spinel MgSc2Se4 in Fd-3m
functional: DFT (PBEsol)
hole mass (harmonic mean over directions): 0.404 m_e